First-principles data

Task: estimate the r2SCAN+rVV10 result for Zr2AsTe2 in R-3m, #166 (element: As).
Answer: electric field gradient Vzz at the As site -1.42 10²¹ V/m², EFG asymmetry parameter η at As 0.00, nuclear quadrupole coupling constant (NQCC) of ⁷⁵As 10.7 MHz and zero-field NQR frequency ν_NQR of ⁷⁵As 5.40 MHz